a-HfO2 (6.7 OH/nm²), (diethylamino)trimethylsilane adsorbed, cell footprint 1.19 nm² | HSE06-D3(BJ)//r2SCAN+rVV10 (remark: not checked against measurements; one patch of a glass that a learned potential made) | molecular adsorption energy (negative if bound): -1.24 eV
a-Al2O3 (7.2 OH/nm²), H2 adsorbed on a full inhibitor layer of hexamethyldisilazane (bound by SiMe3(NHSiMe3) + H* → SiC3H9* + SiC3H11N; 2.7 per nm²), cell footprint 1.11 nm² | HSE06-D3(BJ)//r2SCAN+rVV10 (remark: r2SCAN+rVV10 missed its lab check on layers' densities and losses; one patch of a glass that a learned potential made; the slab has a lower form) | molecular adsorption energy (negative if bound): -0.07 eV